First-principles data

Formula & Space group & System & Method & Remark & Result \\
\hline
AlMe2Cl on H-terminated Ge(100)-(2×1) with one H per dimer atom & - & coverage 0.78 per nm², intact & r2SCAN+rVV10 & - & net Bader charge on the adsorbate -0.01 e; vacuum level shift on adsorption 0.14 eV \\
4H-SiC & - & Ta$_{i}$ defect, net spin 1 μB at charge 0 and 0 μB at charge -1 & DFT-r2SCAN & this method missed its lab check & transition level above valence band (0/-1) 2.34 eV; transition level below conduction band (0/-1) 0.26 eV \\
the Si adatom on Si-terminated fluorite CoSi2(311) & - & ideal cut, lowest-energy termination & r2SCAN + transition-state theory with r2SCAN vibrations & this method missed its lab check on pure metals' adatoms; the vibrations may not be converged with the k-points; this ideal face wouldn't be stable in equilibrium & log10 of the defect's own diffusion coefficient in cm²/s at 300 °C (along [0-11]) -9.0 \\
Al$_{2}$Y intermetallic & Fd-3m & V$_{Y}$ defect & r2SCAN + dilute-defect thermodynamics with r2SCAN vibrations & this method missed its lab check on diffusion in compounds & log10 of the equilibrium concentration per lattice site at 400 °C (stoichiometric crystal) -13.1; log10 of the equilibrium concentration per lattice site at 400 °C (0.2 at.% excess Al) -6.6; log10 of the equilibrium concentration per lattice site at 400 °C (0.2 at.% excess Y) -20.2 \\
reaction Rh(chd)* + O* → Rh(cyclo[CH2CHCHCHCHCH])* + OH* on Rh(111) & - & chd: 1,3-cyclohexadiene & rev-vdW-DF2 & this method puts whole depositions too far uphill & reaction energy (each species adsorbed separately) -0.16 eV \\
Ce-alloyed polar Pca2₁ HfO$_{2}$ with Ce on 6.25% of cation sites & - & clamped to the polar phase's (111) plane at +3% biaxial strain, in its own lowest orientation, one quasi-random Hf30Ce2O64 cell & HSE06 on r2SCAN+rVV10 geometries & not checked against measurements & energy relative to the polar Pca21 film 0.0 meV per formula unit \\
an extra Ru atom in amorphous MoN & - & relaxed from the largest voids, mean over sites & RPBE on r2SCAN geometries & the same calculation in r2SCAN missed its lab check; a learned potential made the glass; a lower path may be missing; single hops understate the barrier to diffusion & barrier of the easiest single hop 1.41 eV; solution energy at the easiest hop's saddle (against bulk Ru) 2.44 eV \\
gaseous CH2CN & - & name: cyanomethyl radical & B2GP-PLYP-D3(BJ)//ωB97X-D3(BJ) & - & adiabatic ionization energy 10.19 eV; adiabatic electron affinity 1.52 eV \\
ZnF2(110) & - & reaction Zn* + F* + H2(g) → ZnH* + HF(g) at a top Zn atom (originally bonded to 5 F), 1.65 nm² cell & rev-vdW-DF2//r2SCAN+rVV10 & not checked against measurements; a state may be metastable & reaction energy of the ligand's uptake 1.16 eV \\
the reaction AlH(CH3)2* → Al(CH3)2* + H* on Al/Co-terminated CoAl(110) & - & - & r2SCAN+rVV10//rev-vdW-DF2 & this method puts whole depositions too far uphill; the slab's lower magnetic state isn't used & reaction energy (each species adsorbed separately) 0.01 eV \\
reaction HfH* → Hf* + H* on the Hf/N-terminated HfN(100) surface & - & - & harmonic transition-state theory on optB88-vdW//rev-vdW-DF2 & the same calculation in rev-vdW-DF2 missed its lab check on barriers; the program warned about an electronic state & log10 of the forward rate constant in s⁻¹ (200 °C) 3.8; log10 of the forward rate constant in s⁻¹ (300 °C) 5.5; log10 of the forward rate constant in s⁻¹ (400 °C) 6.6; log10 of the backward rate constant in s⁻¹ (300 °C, per site at unit coverages) 10.4 \\
coincidence interface of Cu(111) with Mo(110) & - & matched at 10:8 surface cells, rotated by 5.3°, Mo strained by 0.3% and -1.7% & RPBE & not checked against measurements; an idealized interface & work of cleaving inside the Cu, leaving its interfacial layer attached 2.17 J/m² \\
bare Ru(0001) & - & Sn atom (bonded to 3 Ru of the surface) of reacted SnCl4 (split into Sn (on Ru) and 4 × Cl (on Ru)), coverage 0.99 per nm² & PBEsol ΔSCF on r2SCAN+rVV10 geometries & its lab check passed, but had no case like this; its calibration, in a metal, may not carry over; other products may be lower & core-level Sn 3d5/2 binding energy (from the Fermi level, calibrated to one measured line) 484.53 eV \\
reaction CHNH* → CNH* + H* on δ-Ni2Si(100) & - & - & non-spin-polarized r2SCAN+rVV10//rev-vdW-DF2 in VASP & the same calculation in rev-vdW-DF2 missed its lab check; these minima needn't be the lowest & forward barrier from the local minimum just before the transition state 0.054 eV; reverse barrier from the local minimum just after the transition state 0.374 eV \\
amorphous HfO2 with 6.7 OH per nm², carrying the product of O-H* + MoO2Cl2 → O-MoO2Cl* + HCl & - & reaction MoO2Cl* + H2 → MoHO2* + HCl, 1.19 nm² cell & HSE06-D3(BJ)//r2SCAN+rVV10 & not checked against measurements; one patch of a glass that a learned potential made & reaction energy (from the separated reactants to the separated products) 1.17 eV \\
alpha-quartz SiO$_{2}$ & P3$_{2}$21 & Zn$_{i}$ defect, in the lowest form on its migration path & DFT-r2SCAN & a rival form or path lies close; not checked against measurements & lowest principal value of the elastic dipole (positive if it expands the crystal) (charge 0) 0.1 eV; middle principal value of the elastic dipole (positive if it expands the crystal) (charge 0) 7.1 eV; highest principal value of the elastic dipole (positive if it expands the crystal) (charge 0) 12.3 eV \\
otherwise hydrogen-terminated Si(001) 2x1 surface with non-rebonded SB-type steps & - & reaction SiH2(g) → SiH2* (addition to dangling bonds; the Si atom bridges the two sites) at two neighbouring atoms of a step's edge (bare Si and bare Si), 4.73 nm² cell & rev-vdW-DF2//r2SCAN+rVV10 & not checked against measurements; a structure isn't fully relaxed; its electronic state is in doubt; one of the step's bonds has already formed & adsorption energy before reaction (negative if bound) -2.52 eV \\
calcium silicide CaSi$_{2}$ & R-3m & Si substituting for Ca in an off-center position & PBEsol + defect scattering theory & not checked against measurements; may not be converged with the cell's size & residual resistivity in the dilute limit (averaged over directions) 23.2 μΩ cm per at.% \\
CH2CCH adsorbed on Mo(321) & - & - & optB88-vdW//rev-vdW-DF2 & the same calculation in rev-vdW-DF2 missed its lab check & formation energy (against CH4(g) and H2(g)) 1.79 eV \\
the reaction CoCl* → Co* + Cl* on Co(0001) & - & - & RPBE//rev-vdW-DF2 & this method puts whole depositions too far uphill & reaction energy (each species adsorbed separately) 0.21 eV \\
single H trapped at an O vacancy in amorphous In–Ga–O with an In:Ga cation ratio of 3:1 & - & mean over sites & DD-PBE0 & a learned potential made the glass; not checked against measurements; in r2SCAN it would probably ionise first at some sites & lowest single-hop barrier (charge +1, from H on metal to a hydroxyl) 1.23 eV; lowest single-hop barrier (charge +1, H moves among the metals) 1.60 eV \\
PtAl$_{2}$ intermetallic & Fm-3m & N at a vacancy trap on the Pt sublattice, N next to 4 Al & DFT-r2SCAN & - & vibrational energy ħω of N in the fixed host (lowest of three modes) 37 meV; vibrational energy ħω of N in the fixed host (middle of three modes) 58 meV; vibrational energy ħω of N in the fixed host (highest of three modes) 58 meV \\
gas-phase reaction [BCl2(SMe)]2 → 2 BCl2(SMe) & - & - & CCSD(T)//PBE0-D3(BJ) & not checked against measurements & dissociation enthalpy at 298 K 35.6 kJ/mol \\
atomic O adsorbed on fluorinated α-Al2O3(0001), with 15.3 bridging F per nm² & - & coverage 0.73 per nm² & r2SCAN+rVV10 & at best metastable, as a reacted form is lower in r2SCAN+rVV10 & shortest nonbonded distance from adsorbate O to surface F 2.72 Å \\
aqueous HCl + Zr(OH)$_{3}$(OHf(OH)$_{3}$) reaction that gives HfCl(OH)$_{3}$ + Zr(OH)$_{4}$ & - & undissociated molecules at 1 mol/L in pure water, no explicit solvent & ωB97M-V/SMD//B3LYP-D4 & checked against only a few measurements & Gibbs energy of reaction at 25 °C -38.4 kJ/mol; electronic energy of reaction -22.0 kJ/mol \\
gas-phase reaction CH3CCN(CH3)CH3 → CH3CCNCH3 + CH3 & - & - & a collision-limit estimate on PBE0-D3(BJ) with Lindemann falloff & not checked against measurements & log10 of an upper bound on the rate constant in s⁻¹ (300 °C, in 100 Pa of N2) -4.4 \\
substitutional Si on the Hf site at the 90° head-to-tail (011) domain wall of orthorhombic Pca2_1 HfO$_{2}$ & - & a twin that exchanges b and c, by the operation (a,c,b), charge 0, defect at (0, 0, 0) of the non-polar parent's cell, one defect per 74 Å² of wall, wall moving with oxygen staying in its cation tetrahedron & HSE06 on r2SCAN+rVV10 geometries & not checked against measurements; the wall slides freely from some places; only estimated from the clean wall's barrier & highest overall climb for the wall to pass the defect (easier direction) 0.651 eV; highest overall climb for the wall to pass the defect (harder direction) 0.654 eV \\
ZrSiO4 & I41/amd & vacancy of Si, in its lowest form at each charge & DFT-HSE06 & the same atoms are lower as another defect; a doubtful state; not checked against measurements & relaxation volume (charge 0) 5.1 Å³ \\
β-Si$_{3}$N$_{4}$ & - & Tc$_{Si}$ defect, in its lowest form at each charge & DD-r2SCAN & not checked against measurements & relaxation volume (charge 0) 7.6 Å³ \\
MoSi2 & I4/mmm & free-standing 0.59 nm thick (101) film, 6 atomic layers, both faces Si-terminated and cut 0.99 Å above the next Mo layer, with 7.4 Cl atoms/nm² adsorbed in an ordered layer on the top face & DFT-r2SCAN & - & relaxed interlayer spacing (layers 1 and 2 from the top) 0.746 Å; relaxed interlayer spacing (layers 2 and 3 from the top) 1.012 Å; relaxed interlayer spacing (layers 3 and 4 from the top) 0.968 Å \\
interstitial O in a stack of monoclinic HfO$_{2}$(001) sandwiched between Ti$_{3}$AlC(001) electrodes & - & 2.1 Å from the electrode's outer plane at interface 2, 7.5×10¹³ per cm² & LAK & one site in one model; includes a wider rearrangement of the stack; only its sign was checked against measurements & shift of the electron barrier (positive if the effective work function rises) 0.06 eV \\
aqueous cleavage of the B-N bond of B(OH)2-NHB(NH2)2 (a cluster model of boron nitride) by F⁻ & - & 3 further explicit waters, etchant at 1 mol/L, an alternative to the lowest path found, associative path & DLPNO-CCSD(T)/CBS//B3LYP-D4 plus ωB97M-V/SMD solvation & this method missed its lab check & Gibbs energy barrier at 25 °C (largest rise from the reactants or any minimum reached first) 84.6 kJ/mol \\